Computed values

- pristine Mo(110) after an uptake of 3.6 Cl atoms nm⁻², recoil ejection of Cl from the surface, kick along the outward normal to the Cl atom, which has 3 Cl-Mo bonds to the surface and is outermost, 0.84 nm² cell at 0 K, one trajectory after a recoil of 4.735 eV: r2SCAN molecular dynamics kinetic energy of Cl along the surface normal at t = 10.29 fs 4.09 eV, kinetic energy of Cl along the surface normal at t = 22.45 fs 3.02 eV, kinetic energy of Cl along the surface normal at t = 36.83 fs 2.09 eV, kinetic energy of Cl along the surface normal at t = 51.08 fs 1.50 eV, kinetic energy of Cl along the surface normal at t = 71.48 fs 1.04 eV, kinetic energy of Cl along the surface normal at t = 95.55 fs 0.78 eV
- Si(100)-(2×1), with one H on each dimer atom, then modified (added HCl: 1.7 per nm²), recoil ejection of Cl from the surface, kick along the outward normal to the Cl atom, which has 1 Cl-Si bond to the surface and is outermost, 1.18 nm² cell at 0 K, one trajectory after a recoil of 4.899 eV: r2SCAN molecular dynamics kinetic energy of Cl along the surface normal at t = 10.28 fs 3.96 eV, kinetic energy of Cl along the surface normal at t = 22.79 fs 2.65 eV, kinetic energy of Cl along the surface normal at t = 38.19 fs 1.61 eV, kinetic energy of Cl along the surface normal at t = 55.79 fs 0.98 eV, kinetic energy of Cl along the surface normal at t = 79.99 fs 0.65 eV, kinetic energy of Cl along the surface normal at t = 108.59 fs 0.52 eV
- chlorinated monoclinic HfO2(-111), with 2.3 terminal Cl and 6.9 bridging Cl per nm², recoil ejection of Cl from the surface, kick along the outward normal to the Cl atom, which has 1 Cl-Hf bond to the surface and is outermost, 1.31 nm² cell at 0 K, one trajectory after a recoil of 5.187 eV: r2SCAN molecular dynamics (remark: the fragment may still share charge with the slab where its flight was stopped) kinetic energy of Cl along the surface normal at t = 9.99 fs 4.43 eV, kinetic energy of Cl along the surface normal at t = 21.66 fs 3.32 eV, kinetic energy of Cl along the surface normal at t = 35.19 fs 2.43 eV, kinetic energy of Cl along the surface normal at t = 48.19 fs 1.87 eV, kinetic energy of Cl along the surface normal at t = 65.8 fs 1.43 eV
- initially clean TiN(100) with 8.4 Cl atoms added per nm², recoil ejection of Cl from the surface, kick along the outward normal to the Cl atom, which has 1 Cl-Ti bond to the surface and is outermost, 0.71 nm² cell at 0 K, one trajectory after a recoil of 3.678 eV: r2SCAN molecular dynamics kinetic energy of Cl along the surface normal at t = 13.73 fs 2.66 eV, kinetic energy of Cl along the surface normal at t = 26.57 fs 1.75 eV, kinetic energy of Cl along the surface normal at t = 46.21 fs 0.96 eV, kinetic energy of Cl along the surface normal at t = 71.48 fs 0.57 eV
- α-cristobalite SiO2(101) with 4.9 single silanols per nm², then modified (added HCl: 1.2 per nm²), recoil ejection of Cl from the surface, kick along the outward normal to the Cl atom, which has no covalent bonds to the surface and is outermost, 1.63 nm² cell at 0 K, one trajectory after a recoil of 6.161 eV: r2SCAN molecular dynamics kinetic energy of Cl along the surface normal at t = 8.8 fs 5.81 eV, kinetic energy of Cl along the surface normal at t = 19.3 fs 5.08 eV, kinetic energy of Cl along the surface normal at t = 28.3 fs 4.50 eV, kinetic energy of Cl along the surface normal at t = 38.8 fs 3.96 eV, kinetic energy of Cl along the surface normal at t = 49.3 fs 3.55 eV, kinetic energy of Cl along the surface normal at t = 61.3 fs 3.19 eV
- pristine W(110) after an uptake of 3.5 Cl atoms nm⁻², recoil ejection of Cl from the surface, kick along the outward normal to the Cl atom, which has 3 Cl-W bonds to the surface and is outermost, 0.85 nm² cell at 0 K, one trajectory after a recoil of 4.479 eV: r2SCAN molecular dynamics kinetic energy of Cl along the surface normal at t = 10.5 fs 3.84 eV, kinetic energy of Cl along the surface normal at t = 23.09 fs 2.79 eV, kinetic energy of Cl along the surface normal at t = 38.09 fs 1.90 eV, kinetic energy of Cl along the surface normal at t = 53.08 fs 1.34 eV, kinetic energy of Cl along the surface normal at t = 74.73 fs 0.92 eV, kinetic energy of Cl along the surface normal at t = 100.21 fs 0.71 eV